First-principles data

crystal, case, functional, remark, result
amorphous Ga-Zn-O with Ga:Zn = 5:1, "Ga atom (bonded to 4 O; 3.77 Å from the defect) at an O vacancy with one H 3.9 Å away (charge -1; as H on metal; the missing O was bonded to 2 Ga and 2 Zn; the metals nearest to the vacant site are Ga at 1.4 Å, Ga at 1.7 Å, Ga at 2.1 Å, Ga at 3.0 Å and Ga at 3.6 Å)", DFT (r2SCAN), such values missed their lab check; a learned potential made the glass; metals trap two of the electrons, ⁷¹Ga C_Q 14.6 MHz; asymmetry ηQ of the quadrupole coupling tensor 0.38
amorphous Ga2O3, "Ga atom (bonded to 5 O at 1.89 to 2.00 Å), defect-free, quenched sample 8", HSE06 on r²SCAN geometries, such values missed their lab check; a learned potential made the glass, ⁷¹Ga C_Q -16.9 MHz